Calculated properties

* C₅H₉LiO₂ (space group P2₁/c): r2SCAN+rVV10 shifted to the HSE06 gap refractive index at 589 nm for light polarized at 43° to a 1.51, index of refraction at 589 nm for light polarized 36° from the c-axis 1.55, refractive index at 589 nm for light polarized along b 1.58
* C13H8ClNO3 (space group P-1): r2SCAN+rVV10 shifted to the HSE06 gap absorption threshold for vertical transitions at α = 1 μm⁻¹ 2.87 eV, computed absorption onset energy minus bandgap 0.00 eV, absorption threshold for vertical transitions at α = 10 μm⁻¹ 2.99 eV, α_direct at λ = 589 nm 0.00 per μm, theoretical maximum power conversion efficiency of a 0.5 μm thick solar cell from direct absorption 5.8 %
* LaMn₂Si₃ (space group Cmcm): r2SCAN net magnetization 0.00 μB per atom
* ZrRhPdSn (space group F4̄3m): r2SCAN d_NN(Rh–Sn) 2.83 Å, d_NN(Zr–Pd) 2.83 Å, d_NN(Zr–Rh) 2.83 Å